DFT results

Compound	Space group	Case	Method	Remark	Result
YTaRu3OsSn2	Pmm2	-	r²SCAN	-	net moment 0.00 μB per atom
C3Ge2Mg6	C2/m	temperature: 300	r²SCAN	-	lattice thermal conductivity along c at 300 K by the Boltzmann equation in r2SCAN 2.94 W/(m K)
BaInLaSe4	P21	-	r²SCAN+rVV10, at 0 K, by one route	-	spontaneous polarisation 18.0 μC/cm²
B2O4Sr	P63/mcm	-	r²SCAN+rVV10	without LO-TO splitting	top optical phonon 1604 cm⁻¹